Computed values

At the r2SCAN-D4//ωB97X-D3(BJ) level, gaseous AlH2(NHMe) (name: dihydrido(methylamido)aluminium) (remark: not checked against measurements) shows an AIE of 8.51 eV.
At the ωB97M-V//ωB97X-D3(BJ) level, gaseous SeH(OtBu) (name: (tert-butoxo)hydridoselenium) (remark: not checked against measurements; the ion is at best metastable) shows an AIE of 8.25 eV.
According to r2SCAN-D4//ωB97X-D3(BJ), gaseous NiCl2(OMe2) (name: dichloro(dimethyl ether)nickel) (remark: not checked against measurements; a ground state's spin is unsure) has an AIE of 9.50 eV.
At the r2SCAN-D4//ωB97X-D3(BJ) level, gaseous SiO (name: silicon monoxide) shows an AIE of 11.33 eV.
At the ωB97M-V//ωB97X-D3(BJ) level, gaseous CF2SH (remark: not checked against measurements) shows an AIE of 7.50 eV.
At the CCSD(T)//ωB97X-D3(BJ) level, gaseous BH2(NMe2) (name: (dimethylamino)borane) (remark: not checked against measurements) shows an AIE of 9.28 eV.
At the CCSD(T)//ωB97X-D3(BJ) level, gaseous MoHF4 (name: tetrafluorohydridomolybdenum) (remark: not checked against measurements; lacks the spin-orbit correction) shows an IP_ad (cation rearranges during geometry optimization) of 9.36 eV.
At the r2SCAN-D4//ωB97X-D3(BJ) level, gaseous RuH2Cl (name: chlorodihydridoruthenium) (remark: not checked against measurements; a species has a lower, rearranged form; a ground state's spin is unsure) shows an IP_ad (cation rearranges during geometry optimization) of 8.28 eV.
According to ωB97M-V//ωB97X-D3(BJ), gaseous Se(OH)(OiPr) (name: hydroxo(isopropoxo)selenium) (remark: not checked against measurements; the ion is at best metastable) has an AIE of 8.20 eV.
At the r2SCAN-D4//ωB97X-D3(BJ) level, gaseous BrCN (name: cyanogen bromide) shows an AIE of 11.46 eV.
At the B2GP-PLYP-D3(BJ)//ωB97X-D3(BJ) level, gaseous BaI (name: barium monoiodide) (remark: not checked against measurements; the ion may have a lower form; the neutral has a lower form) shows an AIE of 5.03 eV.
According to ωB97M-V//ωB97X-D3(BJ), gaseous Y(OEt)2 (name: diethoxoyttrium) (remark: not checked against measurements) has an AIE of 5.34 eV.
According to r2SCAN-D4//ωB97X-D3(BJ), gaseous GeF2Br2 (name: dibromodifluorogermane) (remark: not checked against measurements) has an AIE of 10.92 eV, a VEA of 0.83 eV, an adiabatic electron affinity (EA_a) of 2.26 eV and a vertical detachment energy of the anion of 3.60 eV.
At the ωB97M-V//ωB97X-D3(BJ) level, gaseous AlCl2(CO) (name: carbonyldichloroaluminium) (remark: not checked against measurements) shows an AIE of 6.99 eV.
According to PBE0-D3(BJ)//ωB97X-D3(BJ), gaseous RhClBr (name: bromochlororhodium) (remark: not checked against measurements; a ground state's spin is unsure) has an AIE of 9.81 eV.
According to r2SCAN-D4//ωB97X-D3(BJ), gaseous Hdmap (name: 1-dimethylamino-2-propanol) has an AIE of 7.26 eV.
At the PBE0-D3(BJ)//ωB97X-D3(BJ) level, gaseous In(NMe2)2 (name: bis(dimethylamido)indium) (remark: not checked against measurements; a ground state's spin is unsure) shows an AIE of 6.40 eV.
At the CCSD(T)//ωB97X-D3(BJ) level, gaseous Ni(CO)4 (name: tetracarbonylnickel) (remark: a large triples correction) shows an AIE of 8.59 eV.
According to ωB97M-V//ωB97X-D3(BJ), gaseous GeCl3(OSiH3) (name: trichloro(siloxy)germane) (remark: not checked against measurements; the ion is at best metastable) has an AIE of 10.51 eV.
At the ωB97M-V//ωB97X-D3(BJ) level, gaseous PF3 (name: phosphorus trifluoride) (remark: not checked against measurements) shows an AIE of 11.40 eV.
According to r2SCAN-D4//ωB97X-D3(BJ), gaseous AsH2 (name: arsenic dihydride) has an AIE of 9.67 eV.
At the ωB97M-V//ωB97X-D3(BJ) level, gaseous AsOBr2 (name: dibromooxoarsenic) (remark: not checked against measurements) shows an IP_ad (cation rearranges during geometry optimization) of 8.90 eV, a VEA of 3.66 eV, an adiabatic electron affinity (EA_a) of 4.23 eV and a vertical detachment energy of the anion of 4.55 eV.
According to B2GP-PLYP-D3(BJ)//ωB97X-D3(BJ), gaseous GeHF (name: fluorogermylene) (remark: not checked against measurements) has an AIE of 9.69 eV, a VEA of 0.79 eV, an adiabatic electron affinity (EA_a) of 0.90 eV and a vertical detachment energy of the anion of 0.97 eV.
At the ωB97M-V//ωB97X-D3(BJ) level, gaseous YCl(SMe) (name: chloro(methanethiolato)yttrium) (remark: not checked against measurements) shows an AIE of 6.10 eV.
According to ωB97M-V//ωB97X-D3(BJ), gaseous InF2(SMe2) (name: (dimethyl sulfide)difluoroindium) (remark: not checked against measurements) has an AIE of 7.25 eV.
At the CCSD(T)//ωB97X-D3(BJ) level, gaseous RuS (name: ruthenium monosulfide) (remark: not checked against measurements; a ground state's spin is unsure) shows an AIE of 8.28 eV.
At the CCSD(T)//ωB97X-D3(BJ) level, gaseous AlO2 (name: aluminium dioxide) (remark: not checked against measurements; a ground state's spin is unsure) shows an IP_ad (cation rearranges during geometry optimization) of 10.25 eV.
At the B2GP-PLYP-D3(BJ)//ωB97X-D3(BJ) level, gaseous MnCl3 (name: manganese trichloride) (remark: not checked against measurements) shows an IP_ad (cation rearranges during geometry optimization) of 10.29 eV, a VEA of 3.99 eV and an adiabatic electron affinity (EA_a) of 4.78 eV.
According to ωB97M-V//ωB97X-D3(BJ), gaseous CH3CHNCH2CH3 (remark: not checked against measurements) has an AIE of 8.54 eV.
According to r2SCAN-D4//ωB97X-D3(BJ), gaseous ClCO (name: chloroformyl radical) has an AIE of 8.46 eV.
At the r2SCAN-D4//ωB97X-D3(BJ) level, gaseous Al(NH2) (name: amidoaluminium) (remark: not checked against measurements) shows an AIE of 8.20 eV.
According to B2GP-PLYP-D3(BJ)//ωB97X-D3(BJ), gaseous AsHF2 (name: difluoroarsine) (remark: not checked against measurements) has an AIE of 10.86 eV, an adiabatic electron affinity (EA_a) of 0.79 eV and a vertical detachment energy of the anion of 2.92 eV.